First-principles data

Crystal & Symmetry & Case & Functional & Remark & Volume [Å³/atom] \\
\hline
HfTi$_2$Cr$_2$N$_5$ (hafnium titanium chromium nitride) & R3m & ordered R3m structure with 30% unlike-atom pairs & r²SCAN & not the ground state; doubtful & 9.7 \\